formula & space group & functional & result \\
\hline
Cu2OSe & Cmcm & r²SCAN & mean Bader basin volume (Cu) 11.3 Å³; mean Bader basin volume (O) 10.9 Å³; mean Bader basin volume (Se) 21.9 Å³ \\
orthorhombic Mn$_2$ZrSiC & Cmcm, no. 63 & r²SCAN & calculated band gap 0.00 eV \\
monoclinic La$_2$Ru$_2$Ga$_2$C (lanthanum ruthenium gallium carbide) & C2/m, no. 12 & r²SCAN & interband ε2 (0.5 eV) 39; interband ε2 (0.75 eV) 24; interband ε2 (1 eV) 21; interband ε2 (1.25 eV) 18; interband ε2 (1.5 eV) 18; interband ε2 (2 eV) 18 \\
Zr4RhZn & P4/mmm & r²SCAN & mean Bader basin volume (Zr) 18.2 Å³; mean Bader basin volume (Rh) 23.4 Å³; mean Bader basin volume (Zn) 21.1 Å³ \\